PET-OMAD-S+D3(BJ) (machine-learned potential) run on Cs4K2SbP (P-6m2), +1% uniaxial strain along [0001] finished: mean atomic volume = 40.8 A^3/atom
r2SCAN run on La2Ir3CuGa4 (P-4m2), +2% biaxial strain in the (110) plane finished: mean atomic volume = 19.0 A^3/atom
HSEsol run on Cu4Ge (P4/nbm) finished: mean atomic volume = 13.3 A^3/atom
r2SCAN run on VMn2GaO6 (R3) finished: mean atomic volume = 10.1 A^3/atom